Relaxed structures from a DFT study of SiClN(C(CH3)(NCH3))(CH3) adsorbed on Co/Si-terminated CoSi2(110)

They can include metastable forms and reference structures, such as a clean host or a free molecule. Learned potentials proposed many of the starting structures, and made any amorphous part.

A slab (C4ClCo30H9N2Si61), relaxed in rev-vdW-DF2 with the first 54 atoms held:
107
Lattice="11.3475 0 0 -3.7825 10.6985 0 0 0 25" pbc="T T F"
Co 0 0 6
Si 6.935 0.446 6
Si 9.456 1.337 6
Co 5.043 1.783 6
Si 0.63 2.229 6
Si 3.152 3.12 6
Co -1.261 3.566 6
Si 5.674 4.012 6
Si 8.195 4.904 6
Co 3.783 5.349 6
Si -0.63 5.795 6
Si 1.891 6.687 6
Co -2.522 7.132 6
Si 4.413 7.578 6
Si 6.935 8.47 6
Co 2.522 8.915 6
Si -1.891 9.361 6
Si 0.63 10.253 6
Si 1.261 0.446 7.891
Co 8.195 0.892 7.891
Si 3.783 1.337 7.891
Si 6.304 2.229 7.891
Co 1.891 2.675 7.891
Si 8.826 3.12 7.891
Si 0 4.012 7.891
Co 6.935 4.458 7.891
Si 2.522 4.904 7.891
Si 5.043 5.795 7.891
Co 0.63 6.241 7.891
Si 7.565 6.687 7.891
Si -1.261 7.578 7.891
Co 5.674 8.024 7.891
Si 1.261 8.47 7.891
Si 3.782 9.361 7.891
Co -0.63 9.807 7.891
Si 6.304 10.253 7.891
Co 0 0 9.783
Si 6.935 0.446 9.783
Si 9.456 1.337 9.783
Co 5.043 1.783 9.783
Si 0.63 2.229 9.783
Si 3.152 3.12 9.783
Co -1.261 3.566 9.783
Si 5.674 4.012 9.783
Si 8.195 4.904 9.783
Co 3.783 5.349 9.783
Si -0.63 5.795 9.783
Si 1.891 6.687 9.783
Co -2.522 7.132 9.783
Si 4.413 7.578 9.783
Si 6.935 8.47 9.783
Co 2.522 8.915 9.783
Si -1.891 9.361 9.783
Si 0.63 10.253 9.783
Co 8.238 0.894 11.64
Si 6.334 2.225 11.635
Co 6.897 4.459 11.605
Co 0.658 6.252 11.597
Co 5.699 8.012 11.619
Si 1.243 0.445 11.704
Si 3.768 1.343 11.697
Si 8.79 3.143 11.663
Si -0.025 4.05 11.714
Si 2.517 4.896 11.698
Si 5.027 5.799 11.69
Si 7.571 6.659 11.693
Si -1.258 7.533 11.698
Si 1.293 8.469 11.681
Si 3.805 9.358 11.674
Co -0.657 9.787 11.703
Si 6.301 10.232 11.653
Co 1.858 2.669 11.817
Si 0.781 10.272 13.405
Co 5.158 1.775 13.471
Co 9.893 3.79 13.517
Co 2.591 8.903 13.549
Si -2.044 9.23 13.468
Co 7.476 10.649 13.501
Si 7.013 0.425 13.554
Si 9.44 1.467 13.569
Si 0.454 2.301 13.585
Si 3.233 3.101 13.644
Si 5.627 4.026 13.584
Co 3.764 5.4 13.564
Si -0.456 5.887 13.597
Si 1.846 6.713 13.558
Co 8.844 6.945 13.569
Si 4.496 7.607 13.557
Si 6.929 8.364 13.596
Si 7.875 4.846 13.678
N 1.017 2.63 15.211
H 2.755 0.575 15.328
C 2.46 2.709 15.475
Si 3.265 5.272 15.612
C 2.978 1.383 16.037
H 10.419 2.62 16.001
H 4.067 1.413 16.203
C 0.106 2.761 16.345
N 2.794 3.826 16.393
H 0.173 3.769 16.79
H 2.485 1.126 16.989
H 0.31 2.006 17.124
Cl 3.369 6.739 17.085
C 2.85 3.575 17.837
H 3.7 2.924 18.095
H 1.929 3.105 18.207
H 2.978 4.529 18.359

A slab (C4ClCo30H9N2Si61), relaxed in rev-vdW-DF2 with the first 54 atoms held:
107
Lattice="11.3475 0 0 -3.7825 10.6985 0 0 0 25" pbc="T T F"
Co 0 0 6
Si 6.935 0.446 6
Si 9.456 1.337 6
Co 5.043 1.783 6
Si 0.63 2.229 6
Si 3.152 3.12 6
Co -1.261 3.566 6
Si 5.674 4.012 6
Si 8.195 4.904 6
Co 3.783 5.349 6
Si -0.63 5.795 6
Si 1.891 6.687 6
Co -2.522 7.132 6
Si 4.413 7.578 6
Si 6.935 8.47 6
Co 2.522 8.915 6
Si -1.891 9.361 6
Si 0.63 10.253 6
Si 1.261 0.446 7.891
Co 8.195 0.892 7.891
Si 3.783 1.337 7.891
Si 6.304 2.229 7.891
Co 1.891 2.675 7.891
Si 8.826 3.12 7.891
Si 0 4.012 7.891
Co 6.935 4.458 7.891
Si 2.522 4.904 7.891
Si 5.043 5.795 7.891
Co 0.63 6.241 7.891
Si 7.565 6.687 7.891
Si -1.261 7.578 7.891
Co 5.674 8.024 7.891
Si 1.261 8.47 7.891
Si 3.782 9.361 7.891
Co -0.63 9.807 7.891
Si 6.304 10.253 7.891
Co 0 0 9.783
Si 6.935 0.446 9.783
Si 9.456 1.337 9.783
Co 5.043 1.783 9.783
Si 0.63 2.229 9.783
Si 3.152 3.12 9.783
Co -1.261 3.566 9.783
Si 5.674 4.012 9.783
Si 8.195 4.904 9.783
Co 3.783 5.349 9.783
Si -0.63 5.795 9.783
Si 1.891 6.687 9.783
Co -2.522 7.132 9.783
Si 4.413 7.578 9.783
Si 6.935 8.47 9.783
Co 2.522 8.915 9.783
Si -1.891 9.361 9.783
Si 0.63 10.253 9.783
Co 8.2 0.893 11.625
Co 6.943 4.447 11.631
Co 5.651 8.018 11.612
Co -0.608 9.809 11.629
Si 1.258 0.432 11.688
Si 3.797 1.328 11.702
Si 6.312 2.224 11.701
Si 8.838 3.115 11.69
Si -0.015 4.032 11.699
Si 2.527 4.907 11.691
Si 5.056 5.786 11.681
Co 0.628 6.244 11.669
Si 7.554 6.68 11.669
Si -1.272 7.588 11.656
Si 1.286 8.478 11.694
Si 3.771 9.368 11.697
Si 6.289 10.239 11.655
Co 1.855 2.662 11.809
Si 3.323 3.169 13.425
Si 8.232 4.873 13.539
Si 1.944 6.711 13.484
Co 8.79 7.127 13.514
Si 6.889 8.407 13.539
Si -1.911 9.325 13.454
Si 0.629 10.245 13.52
Co 7.528 10.609 13.495
Si 7.025 0.463 13.57
Si 9.455 1.288 13.578
Co 5.097 1.767 13.575
Co -1.22 3.486 13.583
Si 5.758 4.033 13.581
Co 3.834 5.374 13.551
Si -0.611 5.936 13.583
Si 4.453 7.61 13.553
Co 2.538 8.937 13.578
Si 0.589 2.118 13.804
Si -0.436 4.431 15.364
N 1.353 2.052 15.555
H 0.808 0.055 15.832
H 2.57 0.303 15.837
N 1.213 4.301 16.118
C 1.608 0.739 16.158
C 1.819 3.114 16.236
H 2.764 5.714 16.439
H 1.112 6.335 16.606
C 1.758 5.475 16.815
H 3.555 2.058 16.951
H 3.678 3.829 17.015
Cl -1.52 4.987 17.079
C 2.998 2.978 17.155
H 1.573 0.805 17.256
H 1.79 5.314 17.903
H 2.677 2.981 18.211

A slab (C4ClCo30H9N2Si61), relaxed in rev-vdW-DF2 with the first 54 atoms held:
107
Lattice="11.3475 0 0 -3.7825 10.6985 0 0 0 25" pbc="T T F"
Co 0 0 6
Si 6.935 0.446 6
Si 9.456 1.337 6
Co 5.043 1.783 6
Si 0.63 2.229 6
Si 3.152 3.12 6
Co -1.261 3.566 6
Si 5.674 4.012 6
Si 8.195 4.904 6
Co 3.783 5.349 6
Si -0.63 5.795 6
Si 1.891 6.687 6
Co -2.522 7.132 6
Si 4.413 7.578 6
Si 6.935 8.47 6
Co 2.522 8.915 6
Si -1.891 9.361 6
Si 0.63 10.253 6
Si 1.261 0.446 7.891
Co 8.195 0.892 7.891
Si 3.783 1.337 7.891
Si 6.304 2.229 7.891
Co 1.891 2.675 7.891
Si 8.826 3.12 7.891
Si 0 4.012 7.891
Co 6.935 4.458 7.891
Si 2.522 4.904 7.891
Si 5.043 5.795 7.891
Co 0.63 6.241 7.891
Si 7.565 6.687 7.891
Si -1.261 7.578 7.891
Co 5.674 8.024 7.891
Si 1.261 8.47 7.891
Si 3.782 9.361 7.891
Co -0.63 9.807 7.891
Si 6.304 10.253 7.891
Co 0 0 9.783
Si 6.935 0.446 9.783
Si 9.456 1.337 9.783
Co 5.043 1.783 9.783
Si 0.63 2.229 9.783
Si 3.152 3.12 9.783
Co -1.261 3.566 9.783
Si 5.674 4.012 9.783
Si 8.195 4.904 9.783
Co 3.783 5.349 9.783
Si -0.63 5.795 9.783
Si 1.891 6.687 9.783
Co -2.522 7.132 9.783
Si 4.413 7.578 9.783
Si 6.935 8.47 9.783
Co 2.522 8.915 9.783
Si -1.891 9.361 9.783
Si 0.63 10.253 9.783
Co 1.856 2.668 11.61
Co 6.947 4.478 11.584
Co 5.661 8.012 11.636
Co -0.597 9.814 11.637
Si 1.27 0.431 11.674
Si 3.743 1.352 11.662
Si 6.283 2.267 11.71
Si 8.819 3.116 11.701
Si -0.004 4.021 11.669
Si 2.531 4.874 11.689
Si 5.035 5.777 11.698
Co 0.657 6.251 11.655
Si 7.591 6.69 11.681
Si -1.253 7.583 11.681
Si 1.264 8.48 11.672
Si 3.779 9.346 11.706
Si 6.292 10.241 11.707
Co 8.163 0.882 11.821
Co 4.83 2.014 13.504
Co -1.238 3.61 13.501
Si 8.187 4.9 13.527
Si -0.612 5.82 13.527
Si 1.971 6.626 13.54
Si 6.894 8.358 13.526
Co 2.48 8.891 13.517
Si -1.823 9.353 13.546
Si 6.74 0.546 13.596
Si 0.586 2.193 13.569
Si 5.853 4.108 13.56
Co 3.811 5.182 13.576
Co -2.491 7.135 13.553
Si 4.399 7.509 13.557
Si 0.609 10.355 13.576
Co -3.732 10.64 13.56
Si 9.522 1.324 13.668
Si 2.82 3.094 13.684
N 7.251 0.983 15.218
C 8.678 1.08 15.488
Si 6.9 9.985 15.48
H 5.282 1.192 15.923
H 8.613 3.217 15.97
N 5.428 10.55 16.123
C 6.305 1.476 16.221
H 6.33 2.577 16.305
C 9.041 2.285 16.37
H 10.134 2.395 16.413
H 3.675 9.65 16.874
Cl 7.843 8.888 16.981
H 6.494 1.047 17.216
C 4.674 9.961 17.222
H 8.677 2.151 17.402
H 5.2 9.071 17.59
H 4.559 10.662 18.066

A slab (C4ClCo30H9N2Si61), relaxed in rev-vdW-DF2 with the first 54 atoms held:
107
Lattice="11.3475 0 0 -3.7825 10.6985 0 0 0 25" pbc="T T F"
Co 0 0 6
Si 6.935 0.446 6
Si 9.456 1.337 6
Co 5.043 1.783 6
Si 0.63 2.229 6
Si 3.152 3.12 6
Co -1.261 3.566 6
Si 5.674 4.012 6
Si 8.195 4.904 6
Co 3.783 5.349 6
Si -0.63 5.795 6
Si 1.891 6.687 6
Co -2.522 7.132 6
Si 4.413 7.578 6
Si 6.935 8.47 6
Co 2.522 8.915 6
Si -1.891 9.361 6
Si 0.63 10.253 6
Si 1.261 0.446 7.891
Co 8.195 0.892 7.891
Si 3.783 1.337 7.891
Si 6.304 2.229 7.891
Co 1.891 2.675 7.891
Si 8.826 3.12 7.891
Si 0 4.012 7.891
Co 6.935 4.458 7.891
Si 2.522 4.904 7.891
Si 5.043 5.795 7.891
Co 0.63 6.241 7.891
Si 7.565 6.687 7.891
Si -1.261 7.578 7.891
Co 5.674 8.024 7.891
Si 1.261 8.47 7.891
Si 3.782 9.361 7.891
Co -0.63 9.807 7.891
Si 6.304 10.253 7.891
Co 0 0 9.783
Si 6.935 0.446 9.783
Si 9.456 1.337 9.783
Co 5.043 1.783 9.783
Si 0.63 2.229 9.783
Si 3.152 3.12 9.783
Co -1.261 3.566 9.783
Si 5.674 4.012 9.783
Si 8.195 4.904 9.783
Co 3.783 5.349 9.783
Si -0.63 5.795 9.783
Si 1.891 6.687 9.783
Co -2.522 7.132 9.783
Si 4.413 7.578 9.783
Si 6.935 8.47 9.783
Co 2.522 8.915 9.783
Si -1.891 9.361 9.783
Si 0.63 10.253 9.783
Co 0.619 6.248 11.616
Co 5.666 8.013 11.619
Co -0.618 9.805 11.613
Si 6.278 10.226 11.623
Si 1.258 0.421 11.688
Co 8.206 0.897 11.661
Si 3.78 1.337 11.718
Si 6.311 2.229 11.675
Si 8.853 3.119 11.701
Si -0.005 4.037 11.69
Co 6.946 4.447 11.681
Si 2.52 4.911 11.71
Si 5.057 5.793 11.664
Si 7.574 6.685 11.685
Si -1.278 7.587 11.673
Si 1.277 8.48 11.699
Si 3.77 9.355 11.693
Co 1.876 2.678 11.778
Si 6.949 0.43 13.53
Si 9.498 1.341 13.546
Co 5.102 1.764 13.527
Si 5.627 4.013 13.541
Si 8.269 4.888 13.525
Co 3.827 5.471 13.518
Si -0.571 5.888 13.546
Si 1.85 6.706 13.502
Si -1.866 9.344 13.501
Si 0.59 10.233 13.543
Co 7.463 10.536 13.463
Si 0.611 2.04 13.573
Si 3.216 3.209 13.597
Co -1.177 3.55 13.626
Co 8.826 7.115 13.554
Si 4.46 7.661 13.57
Si 6.89 8.338 13.581
Co 2.533 8.922 13.584
N 1.452 1.867 15.112
C 2.363 2.947 15.425
Si -0.063 4.304 15.382
H 0.064 0.486 15.878
N 1.583 4.089 15.911
H 3.177 5.479 15.983
H 3.916 1.599 16.063
C 0.937 1.067 16.223
C 3.453 2.535 16.415
H 4.245 3.292 16.492
H 1.69 0.346 16.581
C 2.315 5.143 16.602
H 1.671 6.016 16.764
Cl -1.004 5.169 17.042
H 0.613 1.7 17.07
H 3.035 2.364 17.421
H 2.702 4.804 17.576
